Cu2GdLiP2 in P-3m1, no. 164 by r2SCAN meta-GGA -> unscreened plasma energy of free electrons 1.75 eV, least unscreened plasma energy over polarisations 1.66 eV, lowest plasmon 16.45 eV, sunlight absorbed by an opaque piece 56 %, daylight through a 10 nm film 28 %, width of hyperbolic range 0.00 eV
Cu4Si2Zr3 in P-62m, no. 189 by r2SCAN meta-GGA -> unscreened plasma energy of free electrons 2.12 eV, least unscreened plasma energy over polarisations 2.01 eV, lowest plasmon 16.36 eV, sunlight absorbed by an opaque piece 47 %, daylight through a 10 nm film 19 %, width of hyperbolic range 0.00 eV